Q: What does r2SCAN+rVV10 give for the reaction [O]* + Mo(cht)(CO)3 → [O]Mo(cht)(CO)2* + CO (Mo(cht)(CO)3 = tricarbonyl(cycloheptatriene)molybdenum) at a full inhibitor layer of acetic acid (bound by AcOH → C2H3O* + O* + ½ H2; 3.9 per nm²) on clean molybdenum (110) surface (1.54 nm² of surface per supercell) (remark: not checked against measurements; a spectator ligand has slipped on or left its metal)?
A: The reaction energy (from the separated reactants to the adsorbed products) is -0.07 eV.

Task: estimate the transition-state theory on ωB97M-V//r2SCAN+rVV10 result for the reaction O-H* + MoO2Cl2 → O-MoO2Cl* + HCl at a full inhibitor layer of aniline (bound by aniline + NH2* → C6H6N* + NH3; 3.8 per nm²), less one molecule per cell, on aminated monoclinic HfO2(001), with 3.8 bridging NH2 and 3.8 bridging OH per nm² (1.06 nm² cell, gas at 10 Pa) (remark: not checked against measurements; from a constrained structure, not a true saddle; the slab has a lower form; the true top may be higher; with estimated vibrations).
Answer: log10 of the net rate per site in s⁻¹, ignoring competing reactions (250 °C) -1.6, log10 of the net rate per site in s⁻¹, ignoring competing reactions (400 °C) 0.3 and log10 of the net rate per site in s⁻¹, ignoring competing reactions (550 °C) 0.1

Task: estimate the rev-vdW-DF2//r2SCAN+rVV10 result for the reaction Ru(tmm)(CO)3 → Ru(tmm)(CO)2* + CO* (Ru(tmm)(CO)3 = tricarbonyl(trimethylenemethane)ruthenium) at a full inhibitor layer of aniline (bound by aniline → C6H6N* + ½ H2; 3.5 per nm²) on W(110), with half a layer of O in threefold hollows (2×1) (1.70 nm² cell) (remark: not checked against measurements; from a constrained structure, not a true saddle).
Answer: transition-state energy (relative to the separated reactants) 3.66 eV, activation barrier (from the adsorbed state) 4.03 eV and shift of the transition-state energy by the inhibitor (inhibited less uninhibited surface, each at its best site) 4.22 eV

Q: What does transition-state theory on r2SCAN+rVV10 give for tetrakis(dimethylamido)hafnium adsorbed on a full inhibitor layer of 1,3-diisopropylimidazol-2-ylidene (bound by IiPr → C9H15N2* + ½ H2; 1.9 per nm²) on clean ruthenium (0001) surface (1.57 nm² of surface per supercell) (remark: not checked against measurements; with estimated vibrations)?
A: The Arrhenius activation energy of molecular desorption (250 °C) is 0.65 eV, the log10 of the prefactor of molecular desorption in s⁻¹ (250 °C) is 19.1, the log10 of the rate constant of molecular desorption in s⁻¹ (150 °C) is 11.3 and the log10 of the rate constant of molecular desorption in s⁻¹ (250 °C) is 12.8.

Task: estimate the transition-state theory on optB88-vdW//r2SCAN+rVV10 result for the reaction [C4H9S]* + ZnEt2 → Et* + [C4H9S]ZnEt (ZnEt2 = diethylzinc) at a full inhibitor layer of butanethiol (bound by BuSH → C4H9S* + ½ H2; 5.6 per nm²) on clean (100)-oriented TiN surface (supercell area 1.78 nm², p_gas = 10 Pa) (remark: not checked against measurements; from a constrained structure, not a true saddle; in the adsorbed product the ligand only bridges to the surface; its electronic state is in doubt; other bonds change too; the products lie above the transition state; the reference layer relaxed to a lower form; the top may be a constrained point on the way into the layer; with estimated vibrations).
Answer: log10 of the net rate per site in s⁻¹, ignoring competing reactions (150 °C) -21.7, log10 of the net rate per site in s⁻¹, ignoring competing reactions (250 °C) -16.7 and log10 of the net rate per site in s⁻¹, ignoring competing reactions (350 °C) -13.2

Q: What does transition-state theory on HSE06-D3(BJ)//r2SCAN+rVV10 give for the reaction O-H* + Ru(EtCp)(NC4H4) → O-Ru(EtCp)* + pyrrole (Ru(EtCp)(NC4H4) = (ethylcyclopentadienyl)(pyrrolyl)ruthenium) on amorphous MoO3 with 4.1 OH per nm² (a model of molybdenum's native oxide) (1.46 nm² cell, gas at 10 Pa) (remark: r2SCAN+rVV10 missed its lab check on sticking probabilities; an upper limit; from a constrained structure, not a true saddle; one patch of a glass that a learned potential made; with estimated vibrations)?
A: The log10 of the net rate per site in s⁻¹, ignoring competing reactions (150 °C) is 0.3, the log10 of the net rate per site in s⁻¹, ignoring competing reactions (250 °C) is 0.7, the log10 of the net rate per site in s⁻¹, ignoring competing reactions (350 °C) is 0.3 and the log10 of the net rate per site in s⁻¹, ignoring competing reactions (450 °C) is 0.1.

Q: What does transition-state theory on rev-vdW-DF2//r2SCAN+rVV10 give for MoO2Cl2 adsorbed on a full inhibitor layer of aniline (bound by aniline → C6H6N* + H*; 4.5 per nm²), less one molecule per cell, on pristine C54-TiSi2(001) (1.57 nm² of surface per supercell) (remark: not checked against measurements; a ligand has nearly transferred in the adsorbed state; the slab has a lower form; with estimated vibrations)?
A: The Arrhenius activation energy of molecular desorption (400 °C) is 2.17 eV, the log10 of the rate constant of molecular desorption in s⁻¹ (250 °C) is -1.7, the log10 of the rate constant of molecular desorption in s⁻¹ (400 °C) is 3.0 and the log10 of the rate constant of molecular desorption in s⁻¹ (550 °C) is 5.9.

Q: What does transition-state theory on optB88-vdW//r2SCAN+rVV10 give for H2 adsorbed on methylated amorphous SiO2 (a model of SiOCH), with 2.8 Si-CH3 and 1.4 OH per nm², carrying the product of O-H* + Mo(PhEt)2 → O-Mo(PhEt)(PhEt·H)* (1.45 nm² cell) (remark: not checked against measurements; one patch of a glass that a learned potential made; the precursor's own reaction is doubtful; the slab may have a lower form)?
A: The log10 of the rate constant of molecular desorption in s⁻¹ (150 °C) is 12.8, the log10 of the rate constant of molecular desorption in s⁻¹ (250 °C) is 12.8, the log10 of the rate constant of molecular desorption in s⁻¹ (350 °C) is 12.8 and the log10 of the rate constant of molecular desorption in s⁻¹ (450 °C) is 12.8.

Q: What does optB88-vdW//r2SCAN+rVV10 give for the reaction Hf(NMe2)4 → Hf(NMe2)3* + NMe2* (Hf(NMe2)4 = tetrakis(dimethylamido)hafnium) at a full inhibitor layer of aniline (bound by aniline → C6H6N* + ½ H2; 3.7 per nm²) on bare Cu(110) (1.08 nm² cell) (remark: not checked against measurements; an unconfirmed saddle)?
A: The transition-state energy (relative to the separated reactants) is 1.52 eV and the activation barrier (from the adsorbed state) is 2.53 eV.

Task: estimate the transition-state theory on rev-vdW-DF2//r2SCAN+rVV10 result for the reaction C9H22NO3Si* → C9H20O3Si + NH2* at a full inhibitor layer of (3-aminopropyl)triethoxysilane (bound by APTES → SiC9H22NO3* + H*; 1.7 per nm²) on amorphous Si3N4 with 4.3 NH2 and 4.3 NH per nm² (1.16 nm² cell) (remark: r2SCAN+rVV10 missed its lab check on layers' densities and losses; its edge-sharing tetrahedra may be unusually reactive; one patch of a glass that a learned potential made; the slab has a lower form).
Answer: log10 of the net rate per site in s⁻¹, ignoring competing reactions (150 °C) -18.8, log10 of the net rate per site in s⁻¹, ignoring competing reactions (250 °C) -12.8, log10 of the net rate per site in s⁻¹, ignoring competing reactions (350 °C) -8.8 and log10 of the net rate per site in s⁻¹, ignoring competing reactions (450 °C) -5.8

Q: What does r2SCAN+rVV10 give for the reaction hexyne → C6H10* (in which its C bonds to the surface's O; hexyne = 3-hexyne) on amorphous RuO2 film on Ru(0001) bearing 3.8 OH/nm² (model of the native oxide on Ru) (1.57 nm² of surface per supercell) (remark: one patch of a glass that a learned potential made)?
A: The C-O distance at the transition state (a bond that the reaction forms, shorter of two) is 2.05 Å, the C-O distance at the transition state (a bond that the reaction forms, longer of two) is 2.30 Å and the lower bound on the transition state's imaginary frequency is 231 cm-1.

Task: estimate the r2SCAN+rVV10 result for the reaction HfCl4 → HfCl3* + Cl* at a full inhibitor layer of butylphosphonic acid (bound by BuPO3H2 → PC4H10O3* + ½ H2; 5.2 per nm²) on distorted bare cubic TaN(100) surface (1.54 nm² of surface per supercell) (remark: not checked against measurements; a structure isn't fully relaxed; from a constrained structure, not a true saddle; its electronic state is in doubt; the ideal slab's distortion is peculiar to this cell).
Answer: transition-state energy (relative to the separated reactants) 6.01 eV and activation barrier (from the adsorbed state) 6.54 eV

Task: estimate the rev-vdW-DF2//r2SCAN+rVV10 result for the reaction O-[C4H11Si]* + MoO2Cl2 → O-MoOCl2(O[C4H11Si])* at a full inhibitor layer of butylsilane (bound by SiH3(nBu) + H* → SiC4H11* + H2; 2.7 per nm²), less one molecule per cell, on a-Al2O3 slab with 7.2 surface OH per nm² (1.11 nm² of surface per supercell) (remark: not checked against measurements; an unconfirmed saddle; one patch of a glass that a learned potential made; the slab has a lower form; the top may be a constrained point on the way into the layer).
Answer: transition-state energy (relative to the separated reactants) -0.03 eV and activation barrier (from the adsorbed state) 0.54 eV

Task: estimate the transition-state theory on rev-vdW-DF2//r2SCAN+rVV10 result for the reaction O-[C3H9Si]* + MoO2Cl2 → O-MoOCl2(O[C3H9Si])* at a full inhibitor layer of (dimethylamino)trimethylsilane (bound by SiMe3(NMe2) + H* → SiC3H9* + C2H7N; 2.8 per nm²) on wurtzite ZnO(0001) surface hydroxylated with 5.6 OH/nm² at bridging sites (supercell area 1.44 nm², p_gas = 10 Pa) (remark: not checked against measurements; from a constrained structure, not a true saddle; other bonds change too; the polar slab has an unscreened field; the top may be a constrained point on the way into the layer; with estimated vibrations).
Answer: log10 of the net rate per site in s⁻¹, ignoring competing reactions (250 °C) -12.3, log10 of the net rate per site in s⁻¹, ignoring competing reactions (400 °C) -9.9 and log10 of the net rate per site in s⁻¹, ignoring competing reactions (550 °C) -8.4